Simulation summary

Calculations on Mn2AuZn (space group P4/mmm) (uniaxial [001] strain of -1.5%) with PBE yield a lattice parameter along the a axis of 3.252 Å, a c lattice constant of 5.725 Å, a mass density of 10.21 g/cm³, an average nearest-neighbor distance of 2.692 Å, a shortest Mn–neighbor distance in the first coordination shell of 2.675 Å and a distance from manganese to the furthest atom in its first coordination sphere of 3.252 Å.
Calculations on HgZn2SeTe2 (space group P3m1) with r2SCANh yield a calculated band-gap energy of 1.0 eV.
Calculations on ScHf2Nb (space group Pmm2) (+0.75% biaxial strain in the (001) plane) with PBE yield a lattice parameter along the a axis of 3.141 Å, a unit-cell parameter b of 5.026 Å, a c lattice constant of 5.505 Å, a mass density of 9.454 g/cm³, an average nearest-neighbor distance of 3.066 Å and a shortest Hf–neighbor distance in the first coordination shell of 3.040 Å.
With WC, we obtain for TaMo2 (space group I4/mmm) a density of states N(E) averaged over approximately EF ± 0.2 eV of 0.422 states/eV per atom and an average vF of 7.956 10⁵ m/s.